We ran DFT-r2SCAN on Y2Mg3Ge3O12 (space group I41/acd, tetragonal) and found that its mean atomic volume is 11 Å³/atom. We ran DFT-PBEsol on Sc2CoRu2Si (space group Cmcm) and found that its mean atomic volume is 15 Å³/atom. When Ba4ZrO6 (space group R-3c) is calculated with r2SCAN0, the mean atomic volume is 18 Å³/atom. We ran HSE06+D3 on RbBiS2 (space group R-3m, rhombohedral) and found that its mean atomic volume is 27 Å³/atom.